First-principles data

| compound | system | method | remark | energy splitting of the two highest occupied bands at K [meV] | site-averaged interlayer electrostatic potential difference φ<sub>upper</sub> − φ<sub>lower</sub> [mV] |
|---|---|---|---|---|---|
| bilayer H-MoTe<sub>2</sub> with 3R-type AbA BcB stacking | atomic planes listed from the bottom, A/B/C for anions and a/b/c for cations | HSE06 on r2SCAN+rVV10 geometries | not checked against measurements | 59 | -49.1 |
| a parallel bilayer of MoSe2 in AbA BcB stacking | at +4% biaxial strain, sites lettered from the bottom, anions in capitals | HSE06 on r2SCAN+rVV10 geometries | not checked against measurements | 66 | -59.5 |
| rhombohedral-stacked WSe<sub>2</sub> bilayer in the AbA BcB configuration | vertical pressure P<sub>z</sub> = 1 GPa, site labels in bottom-up order, uppercase anions | HSE06 on r2SCAN+rVV10 geometries | not checked against measurements | 68 | -57.3 |
| a parallel bilayer of MoS2 in AbA BcB stacking | at -4% biaxial strain, sites lettered from the bottom, anions in capitals | HSE06 on r2SCAN+rVV10 geometries | not checked against measurements | 41 | -36.3 |